compound; symmetry; case; functional; remark; result
ZnInGaO4; R3m; Cr on Ga's site, ordered model, charge +1, 2 unpaired electrons, no free-carrier scattering, 1e20 defects/cm³; PBEsol (partly with r²SCAN force constants) + T-matrix and Boltzmann transport; "the same calculation in r2SCAN missed its lab check on dopants that give free carriers; the defect's scattering is probably a little low; leaves out scattering by the defect's spin or reorientation; the real, disordered material conducts heat much less well"; "300 K lattice thermal conductivity k⊥c 24.4 W m⁻¹ K⁻¹; κL ∥ c at 300 K 18.2 W m⁻¹ K⁻¹"
complex of hydrogen with silicon-site indium close to where SiO2 meets (001)-oriented Si; -; 3.6 Å into the Si from interface 1; hybrid DFT (HSE06); "one site in one model; not checked against measurements"; energy of the passivation reaction with respect to free H2 molecules, for a Fermi level at the center of the Si bandgap (negative values exothermic) 0.19 eV
gas-phase dissociative electron attachment e⁻ + AsHEt → AsH⁻ + C2H5; -; -; ωB97M-V//ωB97X-D3(BJ); not checked against measurements; thermodynamic threshold energy at 0 K 1.35 eV
Hf5NiSb3; P63/mcm; r2SCAN structure; DFT-PBEsol; -; average carrier speed at the Fermi level 3.78 ×10⁵ m/s
a-InZnO (In:Zn = 1:3); -; "Zn atom (bonded to 3 O; to 4 O without the defect; 1.77 Å from the defect) at an O vacancy holding one H (charge -1; as H on metal; the missing O was bonded to 1 In and 3 Zn; nearest metals In at 1.4 Å, Zn at 1.8 Å, Zn at 2.1 Å, Zn at 2.7 Å and Zn at 3.3 Å)"; HSE06 on r²SCAN geometries; "such values missed their lab check; a learned potential made the glass; it may ionize in a larger cell; metals trap two of the electrons, and in HSE06 such forms are almost never as stable as charge +1; the sign means little, as η is near 1"; ⁶⁷Zn quadrupolar coupling constant C_Q -15.2 MHz
a-SiO2 with a surface OH coverage of 4.1 per nm²; -; "reaction O-[C3H9Si]* + Si2Cl6 → O-Si(SiCl3)Cl2* + [C3H9Si]Cl at a full inhibitor layer of (dimethylamino)trimethylsilane (bound by SiMe3(NMe2) + H* → SiC3H9* + C2H7N; 2.8 per nm²), less one molecule per cell,, 1.45 nm² cell"; r²SCAN+rVV10; "not checked against measurements; a higher saddle may lie on the way; one patch of a glass that a learned potential made; the slab has a lower form"; "TS energy relative to separated reactants 1.94 eV; activation energy from the adsorbed state 2.51 eV"
gas-phase reaction SnCl3(hmds) → SnCl3 + hmds; -; hmds: bis(trimethylsilyl)amido; PBE0-D3(BJ); -; "Sn-L bond length in the reactant (L = leaving ligand, bound through N) 1.992 angstrom; total Wiberg-Mayer bond order to the leaving ligand 0.85; relaxed force constant of the dissociating bond 310 N/m; q_Bader(LG), reactant (LG = leaving group) -0.43 e; unrelaxed electronic dissociation energy 339 kJ/mol"
a 4-atom Pd cluster on bare α-Al2O3(0001); -; lowest flat-lying form; r²SCAN+rVV10; the flat form isn't level; "minimum intra-cluster Pd-Pd bond length 2.48 angstrom; min. distance to a surface oxygen atom 2.18 angstrom; Bader charge transfer from the cluster to the support (positive when the cluster loses electrons) -0.31 e; Σm_Hirshfeld over the cluster atoms (spin only) 0.1 Bohr magnetons; cluster–substrate binding energy excluding the relaxation of the detached cluster (positive = bound) 4.13 eV"